DFT results

Formula	Space group	Case	Theory	Remark	Highest zone-center phonon frequency [cm⁻¹]
Sn3S2Se4	Cm	under biaxial strain of +1.5% in the (001) plane	rVV10	without LO-TO splitting	271
Ca2PdAu	Amm2	-	DFT (PBEsol)	without LO-TO splitting	200
SrZrO3	Pnma	+2% biaxial strain in the (001) plane	DFT (r2SCAN)	without LO-TO splitting	764
SrMnCoP2	I-4m2	on the lattice of SrMnIrP2	hybrid DFT (HSE06)	without LO-TO splitting	373
ZrMo3S6Te2	P3m1	-	rVV10	without LO-TO splitting	405
Ag2HgGeS2Te2	C2	-	MACE-MPA-0 (machine-learned potential)	without LO-TO splitting	300
Li4RaSb2	R-3m	-	PET-MAD-S 1.6 (machine-learned potential)	without LO-TO splitting	359
Al2At3	I4_1/amd	-	DFT-LDA	without LO-TO splitting	147